Calculated properties

| formula | system | functional | remark | QTAIM charge of Co at the transition state of migration [e] | M_tot at the migration TS [μB] | NN distance of Co (migration transition state, TS) [Å] | host strain energy at the saddle point of the hop [eV] |
|---|---|---|---|---|---|---|---|
| Co interstitial in a-La2Hf2O7 | q = +2 e, averaged over the simulation cells | r²SCAN | a learned potential made the glass | 1.21 | 3 | 1.90 | 3.70 |